Simulation summary

With rVV10, we obtain for Si₂H₇NS (space group Cc) an E_f of -0.23 eV per atom. With r2SCAN, we obtain for Ba₄AlInSn₂P₂ (space group Pm) (remark: doubtful: it includes the strain energy of another functional's geometry) an E_f of -0.89 eV per atom. Calculations on Cd₂Zn₃S₂Se₃ (space group Imm2) with PBEsol yield an E_f of -0.66 eV per atom. Calculations on SnPb4S2Te3 (space group I4mm) with r2SCAN yield an E_f of -0.48 eV per atom. Calculations on Ca₂HfNb₃Ir₄ (space group C222) with MACE-MPA-0 (machine-learned potential) yield an E_f of -0.55 eV per atom. Calculations on WCo₅ (space group Cmmm) with MACE-MPA-0 (machine-learned potential) yield an E_f of 0.02 eV per atom. Calculations on CdTaNi2 (space group P4/mmm) with HSE06 yield an E_f of -0.14 eV per atom. Calculations on Pt2NiAg3 (space group C2/m) with PET-OMat-S (machine-learned potential) yield an E_f of 0.03 eV per atom. Calculations on PtRh4 (space group I4/m) with vdW-DF3-opt2 yield an E_f of -0.02 eV per atom. With PET-MAD-S 1.6 (machine-learned potential), we obtain for Sr5LaN4 (space group C2/m) an E_f of -0.85 eV per atom. With MACE-MPA-0 (machine-learned potential), we obtain for SrCaTi2O6 (space group P4/mmm) an E_f of -3.26 eV per atom. Calculations on RbLiTeBr4Cl2 (space group C2) with HSE06 yield an E_f of -1.12 eV per atom. With LDA, we obtain for CoSi₂ (space group C2/m) (remark: doubtful: it includes the strain energy of another functional's geometry) an E_f of -0.47 eV per atom. Experiment gives CoSi2 (Fm-3m) a formation enthalpy of -24.6 kcal/mol (298 K). With vdW-DF3-opt1, we obtain for Ge₂CdBi₂ (space group I4/mmm) (remark: doubtful: it includes the strain energy of another functional's geometry) an E_f of 0.19 eV per atom. With r2SCAN, we obtain for ZnSnAs2 (space group Amm2) an E_f of -0.22 eV per atom. Measurements on ZnSnAs2 (I-42d) find a formation enthalpy of -58.6 kJ/mol. Calculations on Hf₂SnS₄Se₂ (space group P3̄m1) with HSE06+D3(BJ) (remark: doubtful: it includes the strain energy of another functional's geometry) yield an E_f of -1.37 eV per atom. Calculations on ZrTiVN4 (space group Cmc21) with r2SCAN yield an E_f of -1.53 eV per atom. With rev-vdW-DF2, we obtain for W2VReS8 (space group Imm2) an E_f of -0.96 eV per atom. With PBEsol, we obtain for Be2Hg3Se2Te3 (space group R3m) an E_f of -0.16 eV per atom. Calculations on Sc2MnPt9 (space group I4/mmm) (I4/mmm order with 56% unlike pairs) with r2SCAN yield an E_f of -0.92 eV per atom. With MACE-MPA-0 (machine-learned potential), we obtain for Sc₂NAs (space group R3̄m) an E_f of -1.47 eV per atom. With r2SCAN, we obtain for Cd₄S₃Te (space group Cmmm) an E_f of -0.58 eV per atom. Calculations on Ca3In2O5Se (space group P4/mmm) with r2SCAN yield an E_f of -2.25 eV per atom. With vdW-DF-cx, we obtain for MoRh4 (space group I4/mmm) (remark: doubtful: it includes the strain energy of another functional's geometry) an E_f of -0.09 eV per atom. Calculations on FeSnAl (space group I4mm) with PBEsol yield an E_f of -0.02 eV per atom. Calculations on CoNi₃Ag₂ (space group P3m1) with PBEsol yield an E_f of 0.20 eV per atom. With LDA, we obtain for Pt₃C (space group P6₃22) an E_f of 0.38 eV per atom. Calculations on Bi2Sb2Se3Te3 (space group R-3m) (R-3m order with 20% unlike pairs) with PET-OMat-S (machine-learned potential) (remark: doubtful: it includes the strain energy of another functional's geometry) yield an E_f of -0.24 eV per atom. Calculations on Na₂LiFeH₆ (space group P3̄m1) with RPA@PBEsol (remark: doubtful: it includes the strain energy of another functional's geometry) yield an E_f of -0.19 eV per atom. Calculations on Mn₂Zr₂CSi₂ (space group I4/mmm) with SevenNet-l3i5 (machine-learned potential) yield an E_f of -0.69 eV per atom. With BEEF-vdW, we obtain for Sc₂MnMoO₆ (space group R3) (remark: doubtful: it includes the strain energy of another functional's geometry) an E_f of -2.59 eV per atom. Calculations on Ag₂SnSbS₄ (space group P2/m) with PBEsol yield an E_f of -0.26 eV per atom.